Computed values

VMo3S8 (P-6m2)
functional: rev-vdW-DF2
density of states within about 0.4 eV of the Fermi level: 0.176 states/eV per atom
spin polarisation near the Fermi level: -15.39 %
largest spin moment on one atom: 0.664 μB